Simulation summary

## Si-terminated MoSi2(10-11) slab (hexagonal bulk structure) with PF3 adsorbed
rev-vdW-DF2 results
adsorption-induced change in zero-point energy: 0.05 eV
sum of net atomic Bader charges over the adsorbate: -0.30 e
adsorption-induced work function shift Δφ for a surface area of 1.07 nm² per adsorbate: 0.17 eV
highest harmonic wavenumber of the adsorbate: 805 cm^-1

## monoclinic ZrO2 (space group P21/c), interstitial Cr, in the lowest form on its migration path
GGA-PBEsol results
remark: a rival form or path lies close; the supercell may bias an open shell's anisotropy; not checked against measurements
algebraically smallest eigenvalue of P_ij, the elastic dipole tensor, in the +3 charge state with E_F at the valence-band edge (positive if the crystal expands): -4.0 eV
middle of the three eigenvalues of the elastic dipole P, charge state q = +3, Fermi level pinned at the VBM, P > 0 for expansion: 9.3 eV
P_1 in the +3 charge state for E_F = E_v (elastic dipole principal values ordered P_1 ≥ P_2 ≥ P_3, positive for dilatation of the crystal): 18.0 eV